DFT results

the learned potential PET-MAD (on structures that it relaxed and DFT didn't) predicts that C15 Be₂Ta (ion: Be, by: vacancy) has a vacancy-mediated Be migration barrier (MLIP) of 1.11 eV and an Em(V_Be) for 3D percolation (MLIP) of 1.11 eV.